{"formula": "PtBa₂O₃", "sg": "Immm, no. 71", "xc": "r2SCAN+rVV10", "bulk modulus B0 [GPa]": 106}
{"formula": "HfAgCsTe₂S", "sg": "P2₁/m, no. 11", "xc": "r2SCAN+rVV10", "volume [A^3/atom]": 30.1}
{"formula": "ZnSr₂Ge", "sg": "P2₁/m, no. 11", "xc": "HSE06", "calculated Eg [eV]": 0.14}
{"formula": "AuIn3As2Te2", "sg": "P-4m2", "xc": "r2SCAN+rVV10", "volumetric mass density [g/cm3]": 6.46, "energy relative to the most stable decomposition products [meV atom⁻¹]": 34, "cohesive energy Ec [eV atom⁻¹]": 3.15, "D(EF) [per eV per atom]": 0.01}
{"formula": "Ti₃Ac₂O₉", "sg": "P3̄m1, no. 164", "case": "(112̄1) surface plane", "xc": "r2SCAN", "γ_surf [J/m2]": 1.04}
{"formula": "ZrInAgSe₂S₂", "sg": "Imma, no. 74", "case": "(211) surface plane", "xc": "r2SCAN", "γ_surf [J/m2]": 0.42}
{"formula": "CaMo3Se4", "sg": "P-1", "case": "neutral Se vacancy", "xc": "r2SCAN", "change in net magnetic moment per vacancy [μB]": 0.00}
{"formula": "V₁₁Sc₃C₁₂", "sg": "P1̄, no. 2", "xc": "r2SCAN", "elastic shear modulus [GPa]": 163, "elastic modulus [GPa]": 385}
{"formula": "GeSi₃", "sg": "P4̄m2, no. 115", "xc": "r2SCAN", "volume [A^3/atom]": 20.7}
{"formula": "ZnNi₁₅La₄₇C", "sg": "Cm, no. 8", "xc": "r2SCAN", "volumetric mass density [g/cm3]": 6.45, "energy relative to the most stable decomposition products [meV atom⁻¹]": 25, "cohesive energy Ec [eV atom⁻¹]": 4.27, "D(EF) [per eV per atom]": 1.03}
{"formula": "CdCu₂SiSe₄", "sg": "P4̄2m, no. 111", "xc": "r2SCAN+rVV10", "calculated Eg [eV]": 0.41}
{"formula": "SnCa₃Se₄", "sg": "Pm3̄m, no. 221", "case": "(210) surface plane", "xc": "r2SCAN+rVV10", "γ_surf [J/m2]": 0.69}